Calculated properties

## C16H14N2O3 [No. 2]
r2SCAN+rVV10 shifted to the HSE06 gap results
direct absorption edge (α = 1 μm⁻¹): 3.64 eV
calculated energy difference ΔE (absorption onset minus band gap): 0.00 eV
direct absorption edge (α = 10 μm⁻¹): 3.83 eV
α at 589 nm (direct transitions only): 0.00 per μm
ideal PCE at 0.5 μm absorber thickness (direct transitions only): 0.7 %

## MgO [R-3m]
r2SCAN meta-GGA results
in-plane electron effective mass m*_ab: 0.38 m0
electron m* (∥ c): 1.3 m0

## K3CmV2O8 [No. 11]
r2SCAN meta-GGA results
mean Bader atomic volume of potassium: 19.0 Å³
average Bader volume of Cm: 17.0 Å³
mean Bader atomic volume of vanadium: 7.4 Å³
mean Bader atomic volume of oxygen: 16.4 Å³

## CsNaZrS3 [Cmcm]
r2SCAN with spin–orbit coupling results
energy separation of the spin-split valence bands: 0.00 meV
valence-band spin-splitting constant: 0.00 eV Å
conduction band spin-splitting energy: 0.00 meV
spin-splitting strength α in the conduction band: 0.00 eV Å

## ReK3Cl7 [No. 8]
r2SCAN+rVV10 results
size of the spin moment per rhenium atom with spin-orbit interaction included: 1.76 Bohr magnetons

## SnBi2Se4 [No. 63]
r2SCAN+rVV10 results
principal component of the electric field gradient at the bismuth site: -3.25 ×10²¹ V/m²
asymmetry parameter η of the Bi EFG tensor: 0.78
Bi quadrupolar coupling magnitude: 33.2 MHz
Bi NQR frequency ν_NQR (highest line): 5.25 MHz
principal component of the electric field gradient at the tin site: 20.0 ×10²¹ V/m²
asymmetry parameter η of the Sn EFG tensor: 0.21

## Sr3Rh2Zn [R-3c]
r2SCAN meta-GGA results
mean Bader atomic volume of strontium: 22.1 Å³
mean Bader atomic volume of rhodium: 36.3 Å³
mean Bader atomic volume of zinc: 27.2 Å³

## In5Ga4Sn [Cm], 119Sn Mössbauer spectrum
r2SCAN meta-GGA results
Sn Mössbauer isomer shift with respect to CaSnO3 or SnO2: 2.57 mm/s
quadrupole splitting ΔE_Q of Sn: 1.08 mm/s
principal component of the electric field gradient at the tin site: -11.6 ×10²¹ V/m²
asymmetry parameter η of the Sn EFG tensor: 0.88